First-principles data

DFT-PBEsol predicts that disorder due to antisite defects in AlIr in Pm-3m, cubic (long-range order parameter 0.51, where 1 is ordered and 0 random) (remark: the lattice partly rebuilt itself on relaxing; a cell changed shape, which a film might not allow; not fully relaxed) has a mass density of 12.9 g/cm3 and a volumetric strain with respect to the ideal crystal with an equal number of sites (error bar of at least 0.5 percentage points) of 5.5 %. transition-state theory on rev-vdW-DF2//r2SCAN+rVV10 gives the reaction O-H* + hexyne → O-(hexyne·H)* (hexyne = 3-hexyne) on O-terminated TiN(111) with 1 ML O on the sites of the next N layer and H on 1/3 of the O atoms (0.93 nm² cell, gas at 10 Pa) (remark: this method missed its lab check on sticking probabilities; a higher saddle may lie on the way; its electronic state is in doubt) a k_B T² d ln k/dT for the reaction from the adsorbed state at 250 °C of 0.78 eV, a log10(k/s⁻¹) from the adsorbed state at 250 °C of 5.0, a log10 of the reverse rate constant in s⁻¹ at 250 °C of 1.7 and a log10 of the forward rate per site in s⁻¹ at 250 °C, ignoring the reverse reaction of -1.3. transition-state theory on rev-vdW-DF2//r2SCAN+rVV10 gives the reaction aniline → NHPh* + H* (by N-H scission, opening one of the surface's Si-O bonds) on OH-terminated α-cristobalite SiO2(101) (single silanols, 4.9 OH/nm²) (1.63 nm² cell, gas at 10 Pa) (remark: this method missed its lab check on sticking probabilities; the product can fall back, so it assumes a further step that takes 1 s; with estimated vibrations) a log10 of the net turnover frequency in s⁻¹ at 150 °C, neglecting competing reactions of -23.5, a log10 of the net turnover frequency in s⁻¹ at 250 °C, neglecting competing reactions of -21.8, a log10 of the net turnover frequency in s⁻¹ at 350 °C, neglecting competing reactions of -20.6 and a log10 of the net turnover frequency in s⁻¹ at 450 °C, neglecting competing reactions of -19.8. rev-vdW-DF2 gives *HCOO → *HCO + *O over Co(0001) an O–C distance in the transition state, breaking bond of 1.80 Å, an absolute value of the transition-state imaginary frequency, frozen slab of 336 cm⁻¹, a Q_ads^TS (Bader, net) of -1.08 e and a ZPVE correction to the forward barrier height of -0.07 eV. transition-state theory on RPBE//r2SCAN+rVV10 gives the etch step (*N)2SiF2 + HF(g) + H2O(g) → (*N)SiF3 + *NH + H2O(g) (HF breaking the Si-N back bond, with H2O as the proton's relay; once the site has reacted with 1 HF) on NH2/NH-terminated a-Si3N4 (4.3 NH2 nm⁻², 4.3 NH nm⁻²) (at the Si that starts bonded to F at 1.59, F at 1.61, N at 1.73 and N at 1.75 Å, whose 1.73 Å bond breaks, 1.16 nm² cell) (remark: r2SCAN+rVV10 missed its lab check on barriers; its edge-sharing tetrahedra may be unusually reactive; one patch of a glass that a learned potential made; one site of one small amorphous model; the surface is metastable, as it has a lower form) a log₁₀ of the surface reaction rate constant k (s⁻¹) from the adsorbed state at 25 °C of -15.5, a log₁₀ of the surface reaction rate constant k (s⁻¹) from the adsorbed state at 250 °C of -4.0 and a log₁₀ of the surface reaction rate constant k (s⁻¹) from the adsorbed state at 600 °C of 2.1. ωB97M-V/SMD//B3LYP-D4 predicts that Si–Si bond rupture in aqueous medium with H2F3⁻ as the etching species (silicon represented by the cluster Si(SiH3)2(OH)–SiH3) (3 further explicit waters, etchant at 1 mol/L, an alternative to the lowest path found, associative path) (remark: this method missed its lab check) has an activation free energy at 25 °C (largest rise from the reactants or any earlier minimum) of 84.9 kJ/mol. r2SCAN + T-matrix and Boltzmann transport predicts that a substitutional phosphorus impurity at the boron site (PB) in BN (boron nitride) in F-43m, cubic (charge +2, no free-carrier scattering, 1e20 defects/cm³) (remark: this method missed its lab check on dopants that give free carriers; the defect's scattering is probably a little low) has a κ_L at 200 K of 985 W m⁻¹ K⁻¹, a κ_L at 400 K of 378 W m⁻¹ K⁻¹ and a κ_L at 600 K of 289 W m⁻¹ K⁻¹. rev-vdW-DF2 gives N2* → 2 N* on the Al-terminated (110) surface of Al3Ta a d(N–N) at the saddle point for the bond being cleaved of 1.79 Å, an absolute value of the transition-state imaginary frequency, frozen slab of 456 cm⁻¹, a Q_ads^TS (Bader, net) of -3.17 e and a ZPVE correction to the forward barrier height of -0.04 eV. rev-vdW-DF2//r2SCAN+rVV10 predicts that the etch step CHF3(g) → CHF2 (on 1 Mg and 1 O) + F (on 1 Mg) (CHF3 breaking its C-F bond) on clean (100) facet of MgO (1.41 nm² cell) (remark: not checked against measurements) has an initial-state adsorption energy E_ad (negative for binding) of -0.26 eV and a reaction energy ΔE_r (product relative to isolated reactants) of -0.11 eV. optB88-vdW//rev-vdW-DF2 gives the (011) surface of HfSi (hafnium monosilicide) in Pnma, orthorhombic (outer planes as cut: Si2/Hf2/Hf2/Si2 at depths of 0.0/0.8/1.6/2.4 Å, axes: 6.9 × 3.8 × 5.2 Å) (remark: not checked against measurements) a vacuum work function of 4.5 eV. PBEsol + dilute-defect thermodynamics predicts that a missing aluminum atom (VAl) in Al3Ti (titanium trialuminide) in I4/mmm, tetragonal (the 2b Al site, D022 structure) (remark: not checked against measurements) has an effective defect formation energy in the stoichiometric compound at low temperature of 2.34 eV. rev-vdW-DF2 gives the reaction RuO(cymene)* → Ru(cymene)* + O* on Ru(10-15) (cymene: p-cymene) (remark: this method puts whole depositions too far uphill; a bond is so stretched that an adsorbate may be little more than its pieces) a reaction energy at infinite separation of the adsorbed species of -0.61 eV.